compound  symmetry  case  theory  density of states within about 0.2 eV of the Fermi level [states/eV per atom]  mean Fermi velocity [10⁵ m/s]  energy relative to the unstrained cell [meV/atom]  mean in-plane stress, positive in tension [GPa]
InPt2Zn  Pmm2  (010) in-plane biaxial strain of +0.5%  r2SCAN  0.256  11.08  0.581  1.138